Simulation summary

With WC, we obtain for a (10-10) slab of SrSn<sub>2</sub>Se<sub>3</sub> (space group P-3m1) (t<sub>film</sub> = 7.4 Å) (remark: doubtful: it includes the strain energy of another functional's geometry) a surface energy per unit area of 0.51 J/m2.